Simulation summary

Formula, Space group, Functional, Result, lab value
Zn3InGaO6, R3m, DFT-r2SCAN, crystallographic density Dx 6.127 g/cc; average nearest-neighbor distance 1.971 Å; unit cell dimension a 3.288 Å; length of lattice vector c 41.39 Å; average distance from the Ga site to its 5 nearest neighbors 1.926 Å, -
cubic TiO2, "Fd-3m, No. 227", DFT-r2SCAN, crystallographic density Dx 1.816 g/cc; average nearest-neighbor distance 1.810 Å; unit cell dimension a 8.360 Å; average distance from the Ti site to its 4 nearest neighbors 1.810 Å, "TiO2 (rutile, P42/mnm): density = 4.24 g/cm³"